DFT results

Formula & Space group & System & Theory & Remark & Substitution energy E$_{sub}$ [eV] \\
\hline
1T-PtS$_{2}$ & - & Ca-on-Pt substitution (CaPt), 1 in 9 & r2SCAN+rVV10 & doubtful & -0.79 \\
Rh$_{4}$YSi$_{2}$ & P4$_{2}$/mnm & Ga-on-Si substitution (GaSi), 1 in 8 & r2SCAN+SOC & doubtful: it includes the strain energy of another functional's geometry & 0.91 \\
Ru$_{3}$TiSc$_{2}$Si$_{3}$ & Cm & As-on-Si substitution (AsSi) (next to 3 Ru, 4 Sc and 2 Ti), 1 in 9 & SevenNet-0 (machine-learned potential) & - & -0.19 \\
TiSi$_{4}$C$_{5}$ & Imm2 & B-on-C substitution (BC) (next to 4 Si), 1 in 25 & r2SCAN+SOC & doubtful: it includes the strain energy of another functional's geometry & 2.38 \\
SnPt$_{2}$Si$_{2}$ & P6$_{3}$/mmc & Ga-on-Sn substitution (GaSn), 1 in 8 & BLYP & doubtful: it includes the strain energy of another functional's geometry & -0.49 \\
AlV$_{3}$ & Pm$\bar{3}$n & Be-on-Al substitution (Be$_\text{Al}$), 1 in 8 & HSE06 hybrid DFT & doubtful: it includes the strain energy of another functional's geometry & 0.47 \\
fergusonite NbLaO$_{4}$ & - & Pb-on-Nb substitution (PbNb), 1 in 4 & DFT (PBEsol) & - & 8.74 \\
Sn$_{5}$Ge$_{8}$Si & Cm & Sb-on-Sn substitution (SbSn) (site 2 of 5), 1 in 15 & DFT-LDA & - & 0.58 \\
VMgI$_{4}$ & R$\bar{3}$m & Sr-on-Mg substitution (Sr$_\text{Mg}$), 1 in 4 & r2SCAN+D3(BJ) & - & -1.58 \\
AlCd$_{2}$AgS$_{4}$ & I$\bar{4}$2m & Ge-on-Al substitution (GeAl), 1 in 4 & DFT-LDA & doubtful: it includes the strain energy of another functional's geometry & 2.96 \\
SnY$_{5}$S$_{4}$ & I4/m & C-on-S substitution (CS), 1 in 12 & DFT (PBEsol) & doubtful & 3.20 \\
InGa3P3Sb & Pmm2 & Ge substituting for Sb, 1 in 4 & r2SCAN meta-GGA & - & 0.14 \\
GaPd$_{5}$Y & P4/mmm & Al-on-Ga substitution (AlGa), 1 in 4 & r2SCAN+SOC & - & -0.38 \\
CdAs2 & I4122 & Ta substituting for Cd, 1 in 8 & MACE-MPA-0 (machine-learned potential) & - & 1.85 \\
AlSc$_{5}$N$_{6}$ & P$\bar{3}$m1 & Hf-on-Sc substitution (HfSc) (site 3 of 3), 1 in 20 & AM05 & doubtful: it includes the strain energy of another functional's geometry & -0.84 \\
Ga$_{6}$Rh$_{4}$Y & P$\bar{6}$m2 & Cu-on-Rh substitution (CuRh) (9-fold site), 1 in 12 & DFT (PBEsol) & - & 1.20 \\